{"formula": "reaction Mo(CH2CHCH2)Cp(CO)2* → MoCp(CO)2* + CH2CHCH2* on Mo(110) precovered with 1.1 (Cp) per nm²", "case": "periodic surface cell of 1.75 square nanometres", "xc": "r²SCAN+rVV10//rev-vdW-DF2", "remark": "the same calculation in rev-vdW-DF2 missed its lab check on clean surfaces' barriers; the saddle has no imaginary mode on a rigid slab", "energy of the transition state relative to the gas-phase reactant [eV]": -5.58}
{"formula": "m-HfO2", "case": "N(O)-H(i) pair, O site with 3 Hf ligands, mean bond length 2.08 Å, net spin moment 1 μB when the charge is +3 and 0 μB when it is +2, metastable geometry at charge +2", "xc": "HSE06", "remark": "one charge is never the lowest (negative U); it has rearranged away from the named sites; the pair isn't bound at some charges; such values missed their lab check", "emission width at 0 K (electron capture at charge +3) [eV]": 0.45}
{"formula": "isolated neutral P–S atom pair", "case": "lowest state identified, spin-unrestricted SCF", "xc": "scalar-relativistic Hartree-Fock", "remark": "unlike r2SCAN's", "net number of unpaired spins (0.5 Å apart)": 1}
{"formula": "one Na atom on free-standing monolayer 1T-SnS2 with one S vacancy in the upper face", "xc": "r²SCAN+rVV10", "remark": "not checked against measurements; a trap on the path costs more to leave", "barrier to pass through the sheet from where it lands (from above) [eV]": 1.58, "barrier to pass through the sheet from where it lands (from below) [eV]": 2.07}
{"formula": "silicon dangling bond back-bonded to three nitrogen atoms near the interface of Si3N4 on polar Al0.25Ga0.75N faces", "case": "5.1 Å into the amorphous Si3N4 from interface 2, the N face, (000-1), of Al0.25Ga0.75N against Si3N4, total charge 0, reaction: Si• + HF → Si-F + H", "xc": "LC-ωPBE", "remark": "one path at one site in one model; a higher saddle may be missing; more than one step, with one saddle converged; not checked against measurements", "energy of the transition state relative to the neutral dangling bond alone and HF in the gas [eV]": 0.36}
{"formula": "bare Rh(111) surface", "case": "O atom (bonded to 3 Rh of the surface) of adsorbed atomic O, surface concentration Γ = 1.01 nm⁻²", "xc": "r²SCAN ΔSCF on r²SCAN+rVV10 geometries", "remark": "not checked against measurements", "core-level O 1s binding-energy shift (relative to O bonded to 2 H in gaseous H2O, after adding the adsorbate-free surface's work function) [eV]": -4.95, "initial-state part of the O 1s shift (relative to O bonded to 2 H in gaseous H2O, after adding the adsorbate-free surface's work function) [eV]": 1.81, "final-state (screening) part of the O 1s shift (relative to O bonded to 2 H in gaseous H2O, after adding the adsorbate-free surface's work function) [eV]": -6.76}
{"formula": "aqueous conversion of [Ce(C2H6O7P2)(H2O)7]²⁺ (tricapped trigonal prismatic, singlet, ligand bound by 2 phosphoryl O, protonated at alcohol O and phosphoryl O ×2) to [Ce(C2H7O7P2)(OH)(H2O)5]²⁺ (square antiprismatic, singlet, ligand bound by 2 phosphoryl O, protonated at alcohol O and phosphoryl O ×3)", "case": "balanced by liquid water; ligand, in any protonation state: 1-hydroxyethane-1,1-diphosphonate", "xc": "LC-ωPBE-D3(BJ)/SMD//B3LYP-D4 with no outer waters", "remark": "not checked against measurements", "standard Gibbs energy change at 25 °C [kJ/mol]": -4.0}
{"formula": "gaseous Sn2Cl4 in the saturated vapor over solid SnCl2", "case": "chain structure, space group Pnma, 4 formula units per primitive cell", "xc": "rev-vdW-DF2", "remark": "this method missed its lab check on differences between like compounds; melting and decomposition are ignored; the crystal's vibrations may need more k-points; this functional's sublimation energies depend on the pseudopotentials", "mole fraction (at the temperature where the vapor pressure is 1 Torr)": 0.048}